Calculated properties

| formula | space group | method | reflectance (450 nm) [%] | reflectance (550 nm) [%] | reflectance (633 nm) [%] | reflectance (650 nm) [%] |
|---|---|---|---|---|---|---|
| Ca5Ga4 | C2/m | r²SCAN | 50 | 56 | 56 | 56 |
| monoclinic Ni$_8$SiB$_2$ | No. 12 | r²SCAN | 51 | 56 | 61 | 62 |
| tetragonal LaIrAs | No. 109 | r²SCAN | 43 | 48 | 49 | 49 |
| Hf3ZrRh4 | R-3m | r²SCAN | 33 | 51 | 60 | 60 |
| Sr2Ni4ZnSb3 | P-4m2 | r²SCAN | 34 | 47 | 57 | 57 |
| CaRu2GeN | Cmcm | r²SCAN | 50 | 54 | 54 | 54 |
| tetragonal BaScPd$_2$ | No. 123 | r²SCAN | 42 | 52 | 59 | 59 |
| orthorhombic SrCuZn$_2$Al | No. 44 | r²SCAN | 63 | 69 | 73 | 73 |
| tetragonal Y$_2$MgZrN | No. 123 | r²SCAN | 49 | 46 | 43 | 44 |
| tetragonal V$_2$Ru$_3$Zn | No. 123 | r²SCAN | 64 | 65 | 66 | 65 |
| Sr2NiPd3Ga4 | P-4m2 | r²SCAN | 61 | 65 | 69 | 69 |
| Pd2Au5In | Pbam | r²SCAN | 52 | 56 | 64 | 66 |